When monoclinic Ge₃SiC (Cm) is calculated with PBE (remark: doubtful: it includes the strain energy of another functional's geometry), the ΔH_mix relative to Ge₃Si₂ (Cm) and Ge₃C₂ (Cm) is -0.201 meV/atom.